Within r2SCAN+rVV10 with HSE06 band edges, interstitial B in BaB2Se4 (Cccm) (in the growth that favours it most) (remark: further charges may be stable) is found to have a formation energy with Fermi level at valence band top (charge +3) of 1.77 eV, a formation energy with Fermi level at valence band top (charge +2) of 1.58 eV, a formation energy with Fermi level at valence band top (charge +1) of 1.02 eV, a formation energy with Fermi level at valence band top (charge 0) of 2.91 eV and a formation energy with Fermi level at valence band top (charge -1) of 4.10 eV. Within r2SCAN with HSE06 band edges, interstitial Ga in In7GaO12 (C2/c) (in the growth that favours it most) (remark: further charges may be stable) is found to have a formation energy with Fermi level at valence band top (charge +1) of 0.80 eV.